Computed values

Formula & Theory & Remark & Grain boundary energy [J/m^2] \\
\hline
Σ67 (337)[1-10] symmetric tilt grain boundary in rock-salt MgO & HSE06 & not checked against measurements & 2.502 \\